Calculated properties

1. gas-phase dissociation CuCp(NH3) → CuCp + NH3: CCSD(T)//ωB97X-D3(BJ) (remark: not checked against measurements) bond strength (BDE, 0 K) 1.60 eV
2. Cl atom loss from gaseous BCl₂(NC₄H₈) to form BCl(NC₄H₈), ligand: pyrrolidino: ωB97M-V//ωB97X-D3(BJ) (remark: not checked against measurements) bond strength (BDE, 0 K) 5.31 eV